Simulation summary

GeSiC (P1), neutral Si-on-Ge antisite defect (site 1 of 4), 48-atom supercell
functional: r2SCAN
near-Fermi-level density of states (DOS, window half-width ≈ 0.4 eV): 0.133 states/eV per atom

CoNi<sub>3</sub> (P4/mmm), (110) surface, 5.2 Å thick film
functional: optPBE-vdW
near-Fermi-level density of states (DOS, window half-width ≈ 0.2 eV): 1.567 states/eV per atom
DOS spin polarization near E<sub>F</sub>: -75.52 %
largest local spin magnetic moment μ<sub>spin</sub>: 1.861 μB